DFT results

1. tetragonal AlGa2InP4 in I-4: DFT (r2SCAN) crystallographic density Dx 3.905 g cm⁻³, average distance from each atom to its closest neighbor 2.386 Å, lattice parameter a 5.572 Å, cell length c 11.10 Å, average distance from the P site to its 4 nearest neighbors 2.412 Å
2. face-centered cubic gold, under uniaxial strain of +1% in the [110] direction: DFT (r2SCAN) crystallographic density Dx 18.62 g cm⁻³, average distance from each atom to its closest neighbor 2.912 Å, shortest Au nearest-neighbour distance 2.912 Å, longest Au bond length in the first coordination shell 2.945 Å, ⟨ε⊥⟩ -0.423 %; vs expt.: unstrained Au (fcc, Fm-3m): density 19.32 g/cm³ (273 K)